According to MACE-MPA-0 (machine-learned potential), CoCuAl2 [Cmme] has a volume per atom of 12.4 Å³ per atom. At the PBEsol level, Ba3In2O4S2 [I4/mmm] (remark: without LO-TO splitting) shows a top zone-centre optical mode of 444 cm-1. At the PBEsol level, Bi_Hf in BaHfS3 [Cmmm] (site fraction 1/6) shows a ΔE_sub of 5.10 eV. According to r²SCAN, the (100) surface of CsLiI2 [Immm] (11.7 Å film) has a mean distance to the closest neighbouring atom of 2.976 Å, a film thickness measured between the outermost atomic centers of 9.504 Å and a shortest interatomic distance d_min of 2.639 Å.